We ran LAK on r2SCAN geometries on an In atom (bonded to 5 O at 2.08 to 2.21 Å) in amorphous In-Ga-O with In:Ga = 1:1 (pristine structure from quench run 4) (remark: such values missed their lab check, which had only other elements; a learned potential made the glass) and found that its ¹¹⁵In nuclear quadrupole coupling constant (C_Q) is 164 MHz.

When an In atom (bonded to 6 O; to 5 O without the defect; 2.65 Å from the defect) at interstitial H (charge -1; as a hydroxyl; nearest metals In at 2.6 Å, In at 2.6 Å, In at 2.8 Å, In at 2.9 Å and In at 3.0 Å) in am-In₂O₃ is calculated with LAK on r2SCAN geometries (remark: such values missed their lab check, which had only other elements; a learned potential made the glass; it may ionize in a larger cell; metals trap two of the electrons, and in HSE06 such forms are almost never as stable as charge +1; includes a lasting rearrangement of the glass), the ¹¹⁵In nuclear quadrupole coupling constant (C_Q) is -290 MHz.

We ran r2SCAN meta-GGA on an In atom (bonded to 6 O; 2.82 Å from the defect) at an O vacancy holding two H (charge +2; as one H on metal and a hydroxyl; the missing O was bonded to 1 In, 1 Ga and 2 Zn; nearest metals Ga at 1.7 Å, Zn at 2.1 Å, Zn at 2.3 Å, In at 2.8 Å and Ga at 3.5 Å) in amorphous In-Ga-Zn oxide (In:Ga:Zn = 1:3:2) (remark: such values missed their lab check, which had only other elements; a learned potential made the glass) and found that its ¹¹⁵In nuclear quadrupole coupling constant (C_Q) is 376 MHz and its EFG tensor asymmetry is 0.40.

We ran HSE06 on r2SCAN geometries on an In atom (bonded to 5 O; 2.12 Å from the defect) at an O vacancy (charge 0; the missing O was bonded to 4 In; nearest metals In at 1.9 Å, In at 2.1 Å, In at 2.2 Å, In at 2.4 Å and Zn at 3.5 Å) in amorphous In-Zn-O with In:Zn = 1:1 (remark: such values missed their lab check, which had only other elements; a learned potential made the glass; it may ionize in a larger cell) and found that its ¹¹⁵In nuclear quadrupole coupling constant (C_Q) is -274 MHz.

When an In atom (bonded to 4 O at 2.02 to 2.18 Å) in a-InGaZnO₄ model prepared by cooling at 3 K/ps (pristine structure from quench run 2) is calculated with HSE06 on r2SCAN geometries (remark: such values missed their lab check, which had only other elements; a learned potential made the glass), the ¹¹⁵In nuclear quadrupole coupling constant (C_Q) is -434 MHz.

We ran LAK on r2SCAN geometries on an In atom (bonded to 5 O at 2.10 to 2.41 Å) in amorphous mixed oxide of indium, gallium and zinc in the atomic proportions 4:2:3 (pristine structure from quench run 2) (remark: such values missed their lab check, which had only other elements; a learned potential made the glass; the sign means little, as η is near 1) and found that its ¹¹⁵In nuclear quadrupole coupling constant (C_Q) is 256 MHz.

When an In atom (bonded to 5 O at 2.04 to 2.26 Å) in amorphous mixed oxide of indium, gallium and zinc in the atomic proportions 2:1:2 (pristine structure from quench run 3) is calculated with HSE06 on r2SCAN geometries (remark: such values missed their lab check, which had only other elements; a learned potential made the glass), the ¹¹⁵In nuclear quadrupole coupling constant (C_Q) is 320 MHz.

We ran r2SCAN with semicore states on an In atom (bonded to 6 O at 2.07 to 2.38 Å) in amorphous In-Ga oxide (In:Ga = 3:1) (defect-free, quenched sample 2) (remark: such values missed their lab check, which had only other elements; a learned potential made the glass) and found that its ¹¹⁵In nuclear quadrupole coupling constant (C_Q) is 126 MHz.

We ran LAK on r2SCAN geometries on an In atom (bonded to 5 O; 3.26 Å from the defect) at interstitial H (charge -1; as H on metal; nearest metals Zn at 1.7 Å, Zn at 1.8 Å, In at 2.1 Å, In at 3.1 Å and In at 3.3 Å) in amorphous In-Ga-Zn oxide (In:Ga:Zn = 2:1:1) (remark: such values missed their lab check, which had only other elements; a learned potential made the glass; usually not the lowest form at this charge) and found that its ¹¹⁵In nuclear quadrupole coupling constant (C_Q) is 338 MHz.

When an In atom (bonded to 5 O at 1.99 to 2.23 Å) in amorphous In-Ga-O with In:Ga = 2:1 (pristine structure from quench run 1) is calculated with LAK on r2SCAN geometries (remark: such values missed their lab check, which had only other elements; a learned potential made the glass; the sign means little, as η is near 1), the ¹¹⁵In nuclear quadrupole coupling constant (C_Q) is 209 MHz.

We ran r2SCAN meta-GGA on an In atom (with a share of the trapped electrons; neighbours O at 2.15, 2.21, 2.21 and 2.25 Å; nearest metal In at 3.01 Å; 1.31 Å from the defect) at an O vacancy (charge 0; the missing O was bonded to 3 In; nearest metals In at 1.3 Å, In at 1.9 Å, In at 2.6 Å, In at 3.6 Å and Zn at 3.8 Å) in amorphous mixed oxide of indium, gallium and zinc in the atomic proportions 3:1:2 (remark: such values missed their lab check, which had only other elements; a learned potential made the glass) and found that its ¹¹⁵In nuclear quadrupole coupling constant (C_Q) is 110 MHz and its EFG tensor asymmetry is 0.57.

When an In atom (with a share of the trapped electrons; neighbours O at 2.12, 2.12, 2.17 and 2.21 Å; nearest metal Ga at 2.83 Å; 1.94 Å from the defect) at an O vacancy (charge 0; the missing O was bonded to 1 In, 2 Ga and 1 Zn; nearest metals Ga at 1.5 Å, In at 1.9 Å, Zn at 2.0 Å, Ga at 2.4 Å and In at 3.2 Å) in amorphous mixed oxide of indium, gallium and zinc in the atomic proportions 2:1:3 is calculated with HSE06 on r2SCAN geometries (remark: such values missed their lab check, which had only other elements; a learned potential made the glass), the ¹¹⁵In nuclear quadrupole coupling constant (C_Q) is 198 MHz and the EFG tensor asymmetry is 0.39.

When an In atom (neighbours O at 2.05, 2.13, 2.14, 2.18 and 2.19 Å; nearest metal Ga at 3.05 Å; 3.72 Å from the defect) at interstitial H (charge +1; as a hydroxyl; nearest metals Zn at 2.4 Å, Zn at 2.4 Å, In at 2.5 Å, Zn at 2.8 Å and In at 2.9 Å) in amorphous mixed oxide of indium, gallium and zinc in the atomic proportions 5:1:6 is calculated with r2SCAN meta-GGA (remark: such values missed their lab check, which had only other elements; a learned potential made the glass), the ¹¹⁵In nuclear quadrupole coupling constant (C_Q) is -125 MHz and the EFG tensor asymmetry is 0.44.

We ran HSE06 on r2SCAN geometries on an In atom (bonded to 5 O; 3.17 Å from the defect) at an O vacancy (charge +2; the missing O was bonded to 3 In; nearest metals In at 2.1 Å, In at 2.2 Å, In at 2.3 Å, In at 3.2 Å and In at 3.3 Å) in amorphous In-Ga-Zn oxide (In:Ga:Zn = 3:1:1) (remark: such values missed their lab check, which had only other elements; a learned potential made the glass) and found that its ¹¹⁵In nuclear quadrupole coupling constant (C_Q) is 207 MHz.

When an In atom (bonded to 5 O; 2.09 Å from the defect) at an O vacancy (charge +2; the missing O was bonded to 4 In; nearest metals In at 2.1 Å, In at 2.4 Å, In at 2.5 Å, In at 2.6 Å and Zn at 3.7 Å) in amorphous mixed oxide of indium, gallium and zinc in the atomic proportions 5:1:3 is calculated with HSE06 on r2SCAN geometries (remark: such values missed their lab check, which had only other elements; a learned potential made the glass), the ¹¹⁵In nuclear quadrupole coupling constant (C_Q) is 204 MHz.

When an In atom (bonded to 6 O at 2.04 to 2.33 Å) in amorphous In-Ga-Zn oxide (In:Ga:Zn = 4:1:1) (defect-free, quenched sample 2) is calculated with r2SCAN with semicore states (remark: such values missed their lab check, which had only other elements; a learned potential made the glass; the sign means little, as η is near 1), the ¹¹⁵In nuclear quadrupole coupling constant (C_Q) is 156 MHz.